When a Cl atom (in Cl3Hf; bonded to Hf; accepting an H bond from N; one of 3 alike) of the adsorbed product of the step N-H* + HfCl4 → N-HfCl3* + HCl on (NH2 + H)/AlN(10-10) (one Al-NH2 bond per top Al, one N-H bond per top N) (coverage 1.08 per nm²) is calculated with r²SCAN+rVV10 (remark: the product may have lower forms), the length of the Cl–Hf bond is 2.44 Å, the H···acceptor distance of the hydrogen bond accepted from N is 2.56 Å and the height z (z = 0 at the top heavy atom of the adsorbate-free surface) is 1.6 Å.
When a Cl atom (bonded to Hf of the surface) of reacted MoO2Cl2 (split into ClMoO2 (on Hf and O) and Cl (on Hf)) on HfO2 (amorphous, 6.7 surface F per nm²) (coverage 0.84 per nm²) is calculated with r²SCAN+rVV10 (remark: one small patch, and a learned potential made the glass; the surface is metastable, as it has a lower form; other products may be lower), the bond length between adsorbate Cl and surface Hf is 2.46 Å and the height z (z = 0 at the top heavy atom of the adsorbate-free surface) is -1.2 Å.
We ran r²SCAN+rVV10 on a Cl atom (in Cl3Hf; bonded to Hf) of the adsorbed product of the step HfCl4 → HfCl3* + Cl* on bare α-Al2O3(0001) (coverage 0.73 per nm²) (remark: the product may have lower forms) and found that its length of the Cl–Hf bond is 2.32 Å and its height z (z = 0 at the top heavy atom of the adsorbate-free surface) is 3.2 Å.
We ran r²SCAN+rVV10 on a Cl atom (in Cl3Hf; bonded to Hf) of the adsorbed product of the step HfCl4 → HfCl3* + Cl* on pristine GaN(10-10) (coverage 1.01 per nm²) (remark: the product may have lower forms) and found that its length of the Cl–Hf bond is 2.31 Å and its height z (z = 0 at the top heavy atom of the adsorbate-free surface) is 3.2 Å.
We ran r²SCAN+rVV10 on a Cl atom (in Cl3Hf; bonded to Hf; one of 3 alike) of the adsorbed product of the step HfCl4 → HfCl3* + Cl* on bare Cu(111) (coverage 1.14 per nm²) (remark: the product may have lower forms) and found that its length of the Cl–Hf bond is 2.33 Å and its height z (z = 0 at the top heavy atom of the adsorbate-free surface) is 3.1 Å.
We ran r²SCAN+rVV10 on a Cl atom (bonded to Hf) of intact adsorbed HfCl4 on bare (110)-oriented tungsten surface (coverage 0.88 per nm²) and found that its length of the Cl–Hf bond is 2.34 Å and its height z (z = 0 at the top heavy atom of the adsorbate-free surface) is 4.0 Å.
When a Cl atom (in Cl3Hf; bonded to Hf, and to Y of the surface) of the adsorbed product of the step O-H* + HfCl4 → O-HfCl3* + HCl on hydroxyl-terminated bixbyite Y2O3(111) with 3.1 bridging OH groups per square nanometer (coverage 0.52 per nm²) is calculated with r²SCAN+rVV10 (remark: the product may have lower forms), the length of the Cl–Hf bond is 2.55 Å, the bond length between adsorbate Cl and surface Y is 2.96 Å and the height z (z = 0 at the top heavy atom of the adsorbate-free surface) is 1.0 Å.
We ran r²SCAN+rVV10 on a Cl atom (bonded to Hf; one of 4 alike) of intact adsorbed HfCl4 on SiO2 (amorphous, dried, strained and exposed Si, free OH: 1.4/nm²) (coverage 0.69 per nm²) (remark: one small patch, and a learned potential made the glass; the surface is metastable, as it has a lower form; at best metastable, as a reacted form is lower) and found that its length of the Cl–Hf bond is 2.36 Å and its height z (z = 0 at the top heavy atom of the adsorbate-free surface) is 0.8 Å.
We ran r²SCAN+rVV10 on a Cl atom (in Cl3Hf; bonded to Hf) of the adsorbed product of the step N-H* + HfCl4 → N-HfCl3* + HCl on β-Si3N4(0001) with 6.0 NH2 and 6.0 NH per nm² (coverage 0.67 per nm²) (remark: the product may have lower forms) and found that its length of the Cl–Hf bond is 2.44 Å and its height z (z = 0 at the top heavy atom of the adsorbate-free surface) is 1.6 Å.
When a Cl atom (in Cl3Hf; bonded to Hf; one of 3 alike) of reacted HfCl4 (split into Cl3FHf (with F from the slab, on F) and Cl (on Si)) on Si(100)-(2×1) with two F atoms per dimer, one at each end (coverage 0.85 per nm²) is calculated with r²SCAN+rVV10 (remark: other products may be lower), the length of the Cl–Hf bond is 2.31 Å and the height z (z = 0 at the top heavy atom of the adsorbate-free surface) is 2.7 Å.
When a Cl atom (bonded to Hf, and to 2 Zr of the surface) of intact adsorbed HfCl4 on bare monoclinic ZrO2(-111) (coverage 0.75 per nm²) is calculated with r²SCAN+rVV10 (remark: partly dissociated, with a bond stretched by over 18%), the length of the Cl–Hf bond is 2.74 Å, the shortest Cl–Zr bond length to the surface is 2.94 Å, the largest Cl(adsorbate)–Zr(surface) bond distance is 3.06 Å and the height z (z = 0 at the top heavy atom of the adsorbate-free surface) is 1.1 Å.